crystal	space group	system	theory	remark	result
HfAuN	-	(010) film, about 10 Å thick (on the ordered crystal's own axes)	HISS	-	calculated E_gap 0.00 eV
CuHf₃	P4/mmm, No. 123	point defect Zr_Hf (13-fold site), sublattice concentration 1/24	GGA-PBEsol	-	electronic DOS in a window of about ±0.4 eV centered on the Fermi energy 0.868 states/eV per atom
VLuO₄	-	film, in (001) orientation,, ~8 Å thick, indexed on the ordered crystal's axes, outermost O replaced by Se	GGA-PBEsol	-	avg. NN distance r_NN 1.993 Å; height difference Δz between the highest and lowest atoms 8.506 Å; substituent–host nearest-neighbor distance in the film 2.427 Å
CrRb₃H₆	Fm3̄m, No. 225	neutral point defect V_Rb (12-fold site), 40-atom supercell	HSE	-	calculated largest E_g near the Fermi energy 1.187 eV; calculated ε(lowest unoccupied) − ε(highest occupied) 0.767 eV; total spin magnetic moment of the cell 11 μ_B; highest spin moment of any atom 2.782 μ_B
Cd₃ZnHgSTe₄	P1, No. 1	-	r²SCAN	-	ΔE_mix vs. I4̄ HgZn₄STe₄ and I4̄ HgCd₄STe₄ 1.006 meV/atom
TcTl₂F₆	P3̄m1, No. 164	point defect Pb_Tl, sublattice concentration 1/6	r²SCAN	-	unit-cell parameter a 5.938 Å; c-axis lattice parameter 4.677 Å; ⟨d⟩ from the doped site to its 12 NNs 2.840 Å
Al₈IrCu₇O₁₆	C2/m, No. 12	middle dopant–dopant configuration	r²SCAN	doubtful	total spin magnetic moment of the cell 4 μ_B; highest spin moment of any atom 0.856 μ_B
Zn₃Cd₂S₂Te₃	R3m, No. 160	(112̄0) surface plane, t_film = 4.2 Å	HISS	-	calculated lowest direct bandgap 3.454 eV
RhCo3N	Pm-3m	O substituting for N, 1 in 8	HSE	-	total spin magnetic moment of the cell 54.61 μ_B; highest spin moment of any atom 2.117 μ_B
Ta₂AlScO₈	Cmmm, No. 65	(010) surface plane, t_film = 10.1 Å	HSEsol	-	calculated lowest direct bandgap 3.645 eV
Cd₂BaCs₂Te₄	C2/m, No. 12	-	r²SCAN	doubtful	effective mass of electrons 0.28 m_e
Ga₅As₄Sb	I4̄, No. 82	-	r²SCAN	-	unit-cell parameter a 9.100 Å; c-axis lattice parameter 5.760 Å